Calculated properties

Q: What does B3LYP-D4/C-PCM give for the third activated complex of the reaction in which H3PO4 splits the hafnium–oxygen bond of Hf(OH)3-OHf(OH)3 (a cluster mimicking HfO2) in aqueous solution (1 further explicit water, etchant at 1 mol/L, a path on which the metal first binds the new group; at this point: Hf-O forms)?
A: The Hf–O_LG distance (LG: leaving group) is 2.141 angstrom, the magnitude of the unstable-mode frequency is 79 1/cm, the incipient Hf–O bond length is 3.096 angstrom and the attack angle relative to the bond to the leaving group is 75 °.